Calculations on theta-Al2O3 (under uniaxial strain of +2.4% in the [100] direction, other dimensions fixed) with DFT (r2SCAN) yield a strain energy per atom of 4.577 meV atom⁻¹ and a σ_uniaxial (tensile > 0) of 6.945 GPa.

Calculations on SrNiTeO6 (P312) (under biaxial strain of +3.6% in the (0001) plane, other dimensions fixed) with SevenNet-0+D3(BJ) (machine-learned potential) yield a strain energy per atom of 24.76 meV atom⁻¹ and an average in-plane stress (σxx + σyy)/2 (tensile > 0) of 7.054 GPa.

With DFT (r2SCAN), we obtain for rubidium yttrium scandium selenide (Rb2YScSe4) (P2/m) (uniaxial [001] strain of +2.4%) a strain energy per atom of 3.212 meV atom⁻¹ and a σ_uniaxial (tensile > 0) of 1.444 GPa.

Calculations on silver lithium lanthanum phosphide (AgLi2LaP2) (P-3m1) (uniaxial [0001] strain of +3%) with r2SCAN+SOC yield a strain energy per atom of 5.785 meV atom⁻¹ and a σ_uniaxial (tensile > 0) of 3.342 GPa.

With DFT (r2SCAN), we obtain for strontium hafnium lead oxide (Sr4HfPbO8) (P2/m) ([001], [010] shear strain component = +6.75%) a strain energy per atom of 13.85 meV atom⁻¹ and a shearing stress (τ) of 4.307 GPa.

With DFT-LDA, we obtain for RbO2Cl (Cmcm) ([001], [100] shear strain component = +5.4%) a strain energy per atom of 1.314 meV atom⁻¹ and a shearing stress (τ) of 0.433 GPa.

Calculations on SnGe6Si (I-4) (under biaxial strain of +3% in the (001) plane) with SevenNet-0 (machine-learned potential) yield a strain energy per atom of 7.181 meV atom⁻¹ and an average in-plane stress (σxx + σyy)/2 (tensile > 0) of 1.556 GPa.

With CHGNet 0.3.0 (machine-learned potential), we obtain for fluorite-type CoSi2 (under biaxial strain of +2% in the (111) plane) a strain energy per atom of 4.459 meV atom⁻¹ and an average in-plane stress (σxx + σyy)/2 (tensile > 0) of 2.999 GPa.

With optB88-vdW, we obtain for B1 PbS (uniaxial [110] strain of -0.5%) a strain energy per atom of 0.136 meV atom⁻¹ and a σ_uniaxial (tensile > 0) of -0.311 GPa.

With DFT (r2SCAN), we obtain for strontium aluminum sulfide (SrAl2S4) (I422) (under biaxial strain of +0.8% in the (110) plane) a strain energy per atom of 0.945 meV atom⁻¹ and an average in-plane stress (σxx + σyy)/2 (tensile > 0) of 0.791 GPa.

Calculations on Al4PAs3 (R3m) (under biaxial strain of +2% in the (0001) plane) with WC yield a strain energy per atom of 8.786 meV atom⁻¹ and an average in-plane stress (σxx + σyy)/2 (tensile > 0) of 3.100 GPa.

With PBEsol+D3, we obtain for In2S3 (R-3c) (-3% biaxial strain in the (11-20) plane) a strain energy per atom of 14.01 meV atom⁻¹ and an average in-plane stress (σxx + σyy)/2 (tensile > 0) of -3.505 GPa.

Calculations on zinc-blende MgSe (F-43m) (-2.25% biaxial strain in the (110) plane, other dimensions held) with MS1 yield a strain energy per atom of 10.06 meV atom⁻¹ and an average in-plane stress (σxx + σyy)/2 (tensile > 0) of -2.762 GPa.

With DFT (r2SCAN), we obtain for barium tin lead oxide (Ba2SnPbO6) (C2/m) (uniaxial [100] strain of -1%) a strain energy per atom of 0.940 meV atom⁻¹ and a σ_uniaxial (tensile > 0) of -2.018 GPa.

With MACE-MPA-0 (machine-learned potential), we obtain for α-Ti (P63/mmc) (-2.4% uniaxial strain along [1-100]) a strain energy per atom of 2.216 meV atom⁻¹ and a σ_uniaxial (tensile > 0) of -1.717 GPa.

With MS2, we obtain for aluminum arsenide (AlAs) ([001], [110] shear strain component = +1.5%) a strain energy per atom of 0.927 meV atom⁻¹ and a shearing stress (τ) of 0.864 GPa.

With EAM (force field), we obtain for MgAg2Al2 intermetallic (C2/m) (under biaxial strain of +2.4% in the (001) plane) (remark: doubtful: it relaxed to a cell whose proportions differ from the given one's by over 8%) a strain energy per atom of 7.197 meV atom⁻¹ and an average in-plane stress (σxx + σyy)/2 (tensile > 0) of 2.669 GPa.

With DFT (r2SCAN), we obtain for cesium magnesium hydride (Cs2MgH4) (I4/mmm) (under uniaxial strain of +1.6% in the [100] direction, other dimensions fixed) a strain energy per atom of 0.541 meV atom⁻¹ and a σ_uniaxial (tensile > 0) of 0.548 GPa.

With DFT (r2SCAN), we obtain for copper cadmium titanium sulfide (Cu2CdTiS4) (I-42m) (uniaxial [100] strain of -1%) a strain energy per atom of 0.250 meV atom⁻¹ and a σ_uniaxial (tensile > 0) of -0.395 GPa.

With PET-OMAD-S (machine-learned potential), we obtain for BaMgAl intermetallic (I4/mmm) (uniaxial [110] strain of +2%) a strain energy per atom of 1.468 meV atom⁻¹ and a σ_uniaxial (tensile > 0) of 0.752 GPa.

With PET-OMat-S (machine-learned potential), we obtain for InGa4As2Sb3 (R3m) (uniaxial [0001] strain of -0.75%) a strain energy per atom of 0.458 meV atom⁻¹ and a σ_uniaxial (tensile > 0) of -0.676 GPa.

Calculations on RbAg2RhF6 (R-3) (+1.6% biaxial strain in the (11-20) plane) with SevenNet-l3i5 (machine-learned potential) yield a strain energy per atom of 0.941 meV atom⁻¹ and an average in-plane stress (σxx + σyy)/2 (tensile > 0) of 0.537 GPa.

With PET-OMat-S (machine-learned potential), we obtain for Rb2LiBi intermetallic (Cmcm) (under biaxial strain of -1% in the (001) plane) a strain energy per atom of 0.556 meV atom⁻¹ and an average in-plane stress (σxx + σyy)/2 (tensile > 0) of -0.217 GPa.

With DFT (PBEsol), we obtain for MgCdSi2P4 (I-4) (under biaxial strain of +2.4% in the (001) plane) a strain energy per atom of 6.187 meV atom⁻¹ and an average in-plane stress (σxx + σyy)/2 (tensile > 0) of 1.932 GPa.